Simulation summary

[r²SCAN] ordered Cs₀.₇₅K₀.₂₅Pb (P4̄n2, tetragonal): enthalpy of formation = -0.30 eV/atom
[HSEsol] cesium hexachloropalladate(IV) (Fm3̄m, cubic): enthalpy of formation = -1.35 eV/atom
[PBE] Ba2SiS4 (P21/m): enthalpy of formation = -1.64 eV/atom
[r²SCAN] Fe2Sn3S6 (P31m): enthalpy of formation = -0.42 eV/atom
[PBE] Sr₂InTaO₆ (Fm3̄m, cubic): enthalpy of formation = -2.63 eV/atom
[r²SCAN] KZnSb (P6₃/mmc, hexagonal): enthalpy of formation = -0.52 eV/atom
[PBEsol] Sc₂MgGe₂ (P4/mbm, tetragonal): enthalpy of formation = -0.76 eV/atom
[r²SCAN] K4O(CO3) (C2/m): enthalpy of formation = -1.64 eV/atom
[r²SCAN] Ce₃Y₄O₁₂ (P1̄, triclinic), no spin: enthalpy of formation = -3.78 eV/atom
[PBEsol] RbOH·2H₂O (P4mm, tetragonal): enthalpy of formation = -1.24 eV/atom; vs lab value: RbOH(H2O)2 (phase not stated): formation enthalpy = -250.8 kcal/mol (298 K)
[PBE0] carbon dioxide (Cmce, orthorhombic): enthalpy of formation = -1.33 eV/atom
[PBE] zirconium dichloride (R3m, rhombohedral): enthalpy of formation = -1.72 eV/atom; vs lab value: ZrCl2 (phase not stated): formation enthalpy = -120 kcal/mol (single crystal, 298.15 K)
[HSEsol] Sr2SiSe4 (P21): enthalpy of formation = -1.57 eV/atom
[r²SCAN] SrPd₂AuGa₂ (Cmmm, orthorhombic): enthalpy of formation = -0.71 eV/atom
[r²SCAN+rVV10] CsPrCdSe₃ (Cmcm, orthorhombic): enthalpy of formation = -1.60 eV/atom
[r²SCAN+rVV10] CsYO₂ (P6₃/mmc, hexagonal): enthalpy of formation = -2.97 eV/atom
[r²SCAN+rVV10] C₃Se₂Cl₄ (P2₁/m, monoclinic): enthalpy of formation = -0.04 eV/atom
[PBE] silver metavanadate (Cmmm, orthorhombic): enthalpy of formation = -1.65 eV/atom
[r²SCAN] NiMn₂NbO₆ (P1, triclinic): enthalpy of formation = -2.15 eV/atom
[r²SCAN+rVV10] IrSi3P3 (Cm): enthalpy of formation = -0.53 eV/atom
[PBE] La2MgTiO6 (P21/c): enthalpy of formation = -3.25 eV/atom
[r²SCAN+rVV10] AgAuSe (Pnma, orthorhombic): enthalpy of formation = -0.07 eV/atom
[r²SCAN+rVV10] thorium nitride iodide (P4/nmm, tetragonal): enthalpy of formation = -2.06 eV/atom
[r²SCAN] Hg₄F₉ (R3̄m, rhombohedral): enthalpy of formation = -1.45 eV/atom
[r²SCAN] Ba2ThHfO6 (I4/m): enthalpy of formation = -3.63 eV/atom
[r²SCAN+rVV10] CsGaSnTe₄ (I222, orthorhombic): enthalpy of formation = -0.57 eV/atom
[r²SCAN+D4] (C₆O₂Cl₄)(Cl₂) (P2₁/c, monoclinic): enthalpy of formation = -0.23 eV/atom
[r²SCAN] Cs₂Fe₂Zn₄As₅ (I4/mmm, tetragonal): enthalpy of formation = -0.39 eV/atom
[PBE] cobalt(II) chromate (Cmcm, orthorhombic): enthalpy of formation = -1.45 eV/atom
[r²SCAN+U] Li₃Fe₅O₁₂ (R3, rhombohedral): enthalpy of formation = -1.46 eV/atom
[r²SCAN] LiBiP₂O₇ (C2, monoclinic): enthalpy of formation = -2.21 eV/atom
[r²SCAN+rVV10] CaPd5As3 (Cmcm), no spin: enthalpy of formation = -0.58 eV/atom